Computed values

Hf2Zr2GeO10 (R-3m) | MACE-MPA-0 (machine-learned potential) | volume per atom: 11 Å³/atom